Simulation summary

gaseous MeCpH⁺ (doublet, cation of: 1-methylcyclopentadiene) was studied in ωB97X-D3(BJ), where its Hirshfeld charge on the CH3 group equals 0.20 e, its Hirshfeld charge on the C atom that bears no H equals 0.13 e, its least positive Hirshfeld charge on one CH group equals 0.14 e, its most positive Hirshfeld charge on one CH group equals 0.21 e, its Hirshfeld charge on the CH2 group equals 0.18 e and its Hirshfeld spin population on the CH3 group equals 0.08. gaseous MeNO2⁻ (doublet, anion of: nitromethane) was studied in ωB97X-D3(BJ), where its Hirshfeld charge on the CH3 group equals -0.07 e, its Hirshfeld charge on the N atom equals -0.02 e, its Hirshfeld charge on each O atom equals -0.46 e, its Hirshfeld spin population on the CH3 group equals 0.09, its Hirshfeld spin population on the N atom equals 0.41 and its Hirshfeld spin population on each O atom equals 0.25. gaseous EtCOOH⁺ (doublet, cation of: propionic acid) was studied in ωB97X-D3(BJ), where its Hirshfeld charge on the CH3 group equals 0.18 e, its Hirshfeld charge on the CH2 group equals 0.20 e, its Hirshfeld charge on the C atom that bears no H equals 0.30 e, its Hirshfeld charge on the OH group equals 0.24 e, its Hirshfeld charge on the O atom that bears no H equals 0.09 e and its Hirshfeld spin population on the CH3 group equals 0.04. Within ωB97X-D3(BJ), gaseous CH3CHF2⁺ (doublet, cation of: 1,1-difluoroethane) is found to have a Hirshfeld charge on the CH3 group of 0.43 e, a Hirshfeld charge on the CH group of 0.44 e, a Hirshfeld charge on each F atom of 0.06 e, a Hirshfeld spin population on the CH3 group of 0.45, a Hirshfeld spin population on the CH group of 0.31 and a Hirshfeld spin population on each F atom of 0.12. Within ωB97X-D3(BJ), gaseous i-C3F7OCH3 (name: heptafluoroisopropyl methyl ether) is found to have a Hirshfeld charge on the CH3 group of 0.15 e, a Hirshfeld charge on the O atom of -0.16 e, a least positive Hirshfeld charge on one C atom that bears no H of 0.11 e, a most positive Hirshfeld charge on one C atom that bears no H of 0.23 e, a least positive Hirshfeld charge on one F atom of -0.09 e and a most positive Hirshfeld charge on one F atom of -0.08 e. Within ωB97X-D3(BJ), gaseous OAc⁻ (singlet, anion of: the neutral radical of the acetato ligand) is found to have a Hirshfeld charge on the CH3 group of -0.12 e, a Hirshfeld charge on the C atom that bears no H of 0.05 e and a Hirshfeld charge on each O atom of -0.47 e. Within ωB97X-D3(BJ), gaseous CF3COMe (name: 1,1,1-trifluoroacetone) is found to have a Hirshfeld charge on the CH3 group of 0.10 e, a least positive Hirshfeld charge on one C atom that bears no H of 0.12 e, a most positive Hirshfeld charge on one C atom that bears no H of 0.21 e, a Hirshfeld charge on the O atom of -0.21 e, a least positive Hirshfeld charge on one F atom of -0.08 e and a most positive Hirshfeld charge on one F atom of -0.06 e. Within ωB97X-D3(BJ), gaseous BuPO3H2⁻ (doublet, anion of: butylphosphonic acid) (remark: more diffuse functions might bind the anion more; the ion is at best metastable) is found to have a Hirshfeld charge on the CH3 group of -0.01 e, a least positive Hirshfeld charge on one CH2 group of -0.18 e, a most positive Hirshfeld charge on one CH2 group of -0.03 e, a Hirshfeld charge on the P atom of 0.30 e, a Hirshfeld charge on each OH group of -0.3 e and a Hirshfeld charge on the O atom that bears no H of -0.46 e. Within ωB97X-D3(BJ), gaseous CH3CCl3 (name: 1,1,1-trichloroethane) is found to have a Hirshfeld charge on the CH3 group of 0.04 e, a Hirshfeld charge on the C atom that bears no H of 0.03 e and a Hirshfeld charge on each Cl atom of -0.02 e. gaseous nPrNH2 (name: propylamine) was studied in ωB97X-D3(BJ), where its Hirshfeld charge on the CH3 group equals 0.01 e, its least positive Hirshfeld charge on one CH2 group equals -0.01 e, its most positive Hirshfeld charge on one CH2 group equals 0.05 e and its Hirshfeld charge on the NH2 group equals -0.05 e. Within ωB97X-D3(BJ), gaseous nBuNH2⁺ (doublet, cation of: butylamine) is found to have a Hirshfeld charge on the CH3 group of 0.06 e, a least positive Hirshfeld charge on one CH2 group of 0.07 e, a most positive Hirshfeld charge on one CH2 group of 0.25 e, a Hirshfeld charge on the NH2 group of 0.51 e, a Hirshfeld spin population on the CH3 group of 0.05 and a lowest Hirshfeld spin population on one CH2 group of 0.03. Within ωB97X-D3(BJ), gaseous MeSH (name: methanethiol) is found to have a Hirshfeld charge on the CH3 group of 0.03 e and a Hirshfeld charge on the SH group of -0.03 e. Within ωB97X-D3(BJ), gaseous NEt (name: ethylnitrene) is found to have a Hirshfeld charge on the CH3 group of 0.04 e, a Hirshfeld charge on the CH2 group of 0.07 e, a Hirshfeld charge on the N atom of -0.11 e, a Hirshfeld spin population on the CH3 group of 0.08, a Hirshfeld spin population on the CH2 group of 0.24 and a Hirshfeld spin population on the N atom of 1.68. gaseous i-C3F7OCH3⁺ (doublet, cation of: heptafluoroisopropyl methyl ether) was studied in ωB97X-D3(BJ), where its Hirshfeld charge on the CH3 group equals 0.38 e, its Hirshfeld charge on the O atom equals 0.04 e, its least positive Hirshfeld charge on one C atom that bears no H equals 0.15 e, its most positive Hirshfeld charge on one C atom that bears no H equals 0.27 e, its least positive Hirshfeld charge on one F atom equals -0.03 e and its most positive Hirshfeld charge on one F atom equals -0.01 e. gaseous MeSO3H⁺ (doublet, cation of: methanesulfonic acid) was studied in ωB97X-D3(BJ), where its Hirshfeld charge on the CH3 group equals 0.32 e, its Hirshfeld charge on the S atom equals 0.63 e, its Hirshfeld charge on the OH group equals 0.19 e, its Hirshfeld charge on each O atom that bears no H equals -0.07 e, its Hirshfeld spin population on the CH3 group equals 0.00 and its Hirshfeld spin population on the S atom equals 0.01. gaseous nHexNH2⁺ (doublet, cation of: hexylamine) was studied in ωB97X-D3(BJ), where its Hirshfeld charge on the CH3 group equals 0.04 e, its least positive Hirshfeld charge on one CH2 group equals 0.03 e, its most positive Hirshfeld charge on one CH2 group equals 0.24 e, its Hirshfeld charge on the NH2 group equals 0.50 e, its Hirshfeld spin population on the CH3 group equals 0.00 and its lowest Hirshfeld spin population on one CH2 group equals 0.01. Within ωB97X-D3(BJ), gaseous CH3OO⁺ (triplet, cation of: methylperoxyl radical) (remark: the ion is at best metastable) is found to have a Hirshfeld charge on the CH3 group of 0.53 e, a least positive Hirshfeld charge on one O atom of 0.20 e, a most positive Hirshfeld charge on one O atom of 0.28 e, a Hirshfeld spin population on the CH3 group of 0.12, a lowest Hirshfeld spin population on one O atom of 0.70 and a highest Hirshfeld spin population on one O atom of 1.18.